HSE06 gives USi (uranium monosilicide) (No. 62) a N(E) within ~0.2 eV of EF of 0.487 states/eV per atom, a spin polarization near EF of -17.37 % and a maximum local spin moment of 1.849 μB.

HISS predicts that the (101) surface of PdSn4 (P4/nbm) (8.5 Å film) has a N(E) within ~0.2 eV of EF of 0.278 states/eV per atom.

PBEsol predicts that CoRh2Ir8 (001) (No. 12) (11.6 Å film) has a N(E) within ~0.2 eV of EF of 1.291 states/eV per atom, a spin polarization near EF of 3.14 % and a maximum local spin moment of 1.077 μB.

MS0 predicts that Au2YMg (110) (No. 123) (9.6 Å film) (remark: doubtful) has a N(E) within ~0.2 eV of EF of 0.580 states/eV per atom.

SG4 gives RuB (ruthenium monoboride) (No. 194) a N(E) within ~0.2 eV of EF of 0.258 states/eV per atom and a mean Fermi velocity ⟨vF⟩ of 6.633 10⁵ m/s.

HSE06 predicts that IrRu2Si3 (No. 123) has a N(E) within ~0.2 eV of EF of 0.311 states/eV per atom.

optB86b-vdW gives the (11-20) surface of Mg2Y3In (P-3m1) (10.6 Å film) a N(E) within ~0.2 eV of EF of 1.182 states/eV per atom.

BEEF-vdW gives La2Ca3 (11-20) (No. 166) (3.7 Å film) a N(E) within ~0.2 eV of EF of 1.991 states/eV per atom.